Formula & System & Method & Remark & Optical (vertical) defect level for charge -2 → -3, referenced to the valence band edge of GaN [eV] & E$_{rel}$ (q: -2 → -3, after the vertical transition) [eV] & Optical (vertical) defect level for charge -3 → -2, referenced to the valence band edge of GaN [eV] & E$_{rel}$ (q: -3 → -2, after the vertical transition) [eV] & ΔQ (-2/-3) [amu^½ Å] \\
\hline
V_Ga near the Al$_{2}$SiO$_{5}$/(0001)-oriented GaN interface & d = 4.1 Å from interface 2 into GaN, (000-1) N-face of GaN abutting Al$_{2}$SiO$_{5}$, NN: 4 N & HSE06 & one site in one model; a nearby site is lower; a lower state of another sort isn't counted; this method missed its lab check & 3.09 & 0.80 & 1.71 & 0.58 & 2.2 \\